DFT results

| Formula | Space group | Case | Theory | Density of states within about 0.2 eV of the Fermi level [states/eV per atom] |
|---|---|---|---|---|
| HfTiC | R3m | (11-20) surface, 6.3 Å film | PBEsol | 0.977 |
| WC-type molybdenum mononitride | P6̄m2, No. 187 | (112̄0)-oriented surface, 4.3 Å thin film | LDA | 0.703 |